Calculated properties

Compound, Space group, Case, experiment, Method, Remark, εs
ZrCl4, P2/c, -1.2% biaxial strain in the (010) plane, -, PBE+D3(BJ), -, 6.1
Sc4AlGaN6, #12, "biaxial ε∥ = +0.8%, (001) plane", -, PBEsol, -, 90.6
Al2PAs, P3m1, "+1.5% uniaxial strain along [11-20], other dimensions held", -, r2SCAN, -, 10.0
In2AlGaP3As, #25, -, -, PBE, doubtful, 13.8
MgZnO2, #156, -0.8% uniaxial strain parallel to [0001], -, PBE, -, 7.8
Cu3PS4, Pmn21, +2.25% shear strain between [100] and [001], -, PBEsol, doubtful, 11.4
CsSbP2O8, #147, "under uniaxial strain of +1.6% in the [0001] direction, other dimensions fixed", -, PBEsol, -, 7.5
Mg2CdZnO4, #156, "+3.6% biaxial strain parallel to (11-20), zero out-of-plane strain", -, PBE, doubtful, 10.0
tetragonal PbTiO3, P4mm, +0.5% biaxial strain in the (001) plane, "unstrained PbTiO3 (P4mm): static permittivity 200 (ceramic, approximate)", PBE, -, 34.6
rock salt NaBr, #225, "under uniaxial strain of +3% in the [001] direction, other dimensions fixed", "unstrained NaBr (Fm-3m): static permittivity 6.44 (298 K, at 1.6 kHz)", PBE, -, 8.0
KH2PO3Te, #8, -, -, PBEsol, -, 7.3
HfTi2O6, #5, -, -, PBEsol, -, 6.4